Formula & Symmetry & System & Functional & Remark & Equilibrium activation energy for diffusion by the vacancy mechanism, relative to its most stable site [eV] \\
\hline
Zr & P6₃/mmc & Mo in solid solution & r2SCAN meta-GGA & this method missed its lab check on differences between solutes; this route is in doubt & 2.77 \\
Ru & P6₃/mmc & Ag in solid solution & RPBE on r2SCAN geometries & the same calculation in r2SCAN missed its lab check on differences between solutes & 4.36 \\
Ir & Fm-3m & Si in solid solution & r2SCAN meta-GGA & this method missed its lab check on differences between solutes & 3.20 \\
Cu & Fm-3m & Ag in solid solution & PBEsol on r2SCAN geometries & the same calculation in r2SCAN missed its lab check on differences between solutes & 1.93 \\
W & Pm-3n & Ru in solid solution & PBEsol on r2SCAN geometries & the same calculation in r2SCAN missed its lab check on differences between solutes & 6.63 \\
Nb & Im-3m & Co in solid solution & r2SCAN meta-GGA & this method missed its lab check on differences between solutes & 3.94 \\
Rh & Fm-3m & dissolved Ag & r2SCAN meta-GGA & this method missed its lab check on differences between solutes & 3.48 \\
Mo & Im-3m & dissolved Ni & optB86b-vdW on r2SCAN geometries & the same calculation in r2SCAN missed its lab check on differences between solutes & 3.70 \\
Hf & P63/mmc & dissolved Ru & optB86b-vdW on r2SCAN geometries & the same calculation in r2SCAN missed its lab check on differences between solutes & 2.98 \\
Ti & P63/mmc & dissolved W & PBEsol on r2SCAN geometries & the same calculation in r2SCAN missed its lab check on differences between solutes; this route is in doubt & 2.65 \\
Ta & Im-3m & Co in solid solution & RPBE on r2SCAN geometries & the same calculation in r2SCAN missed its lab check on differences between solutes & 4.02 \\
Re & P6₃/mmc & Co in solid solution & r2SCAN meta-GGA & this method missed its lab check on differences between solutes & 4.94 \\